Calculated properties

Task: estimate the ωB97M-V//ωB97X-D3(BJ) result for the protolytic ligand substitution of MoCl<sub>4</sub>(g) with CH<sub>3</sub>CH(CH<sub>3</sub>)OH(g) that produces Mo(CH<sub>3</sub>CH(CH<sub>3</sub>)O)Cl<sub>3</sub>(g) and releases HCl(g) (remark: this method missed its lab check on transition metals' reaction enthalpies).
Answer: reaction enthalpy at 298 K -0.3 kJ/mol, Gibbs energy of reaction at 100 °C and 1 bar 6.3 kJ/mol, Gibbs energy of reaction at 200 °C and 1 bar 8.7 kJ/mol, Gibbs energy of reaction at 300 °C and 1 bar 11.1 kJ/mol and Gibbs energy of reaction at 400 °C and 1 bar 13.4 kJ/mol

Q: What does r2SCAN-D4//ωB97X-D3(BJ) give for the gas-phase formation of TaHF<sub>4</sub> and SiF(CH<sub>3</sub>)<sub>3</sub> from TaF<sub>5</sub> and SiH(CH<sub>3</sub>)<sub>3</sub> via ligand exchange (remark: not checked against measurements)?
A: The reaction enthalpy at 298 K is 24.0 kJ/mol.

Task: estimate the PBE0-D3(BJ) result for the gas-phase reaction AlH(CH3)I → Al(CH3)I + H (remark: not checked against measurements).
Answer: reaction enthalpy at 298 K 324.6 kJ/mol and reaction entropy at 298 K and 1 bar 105 J/(mol K)

Q: What does RPBE//PBE0-D3(BJ) give for the gas-phase reaction Al(dmap)(CH3)2 → Al(CH3N(CH2)CH2CH(CH3)O)(CH3) + CH4 (dmap: 1-dimethylamino-2-propoxide) (remark: not checked against measurements)?
A: The reaction enthalpy at 298 K is 62.4 kJ/mol.